Computed values

compound, case, functional, remark, mean length of the stretching bonds [Å]
α-cristobalite SiO2(101) surface with 4.9 single silanol groups per nm², "band of the antisymmetric N-C stretch of CH3 bonded to N (mixed with the rock of CH3 bonded to N; one mode per cell) at the reacting site after the step O-H* + SiMe2(NMe2)2 → O-SiMe2(NMe2)* + HNMe2, 1.6 nm² cell", rev-vdW-DF2, the product may have lower forms, 1.474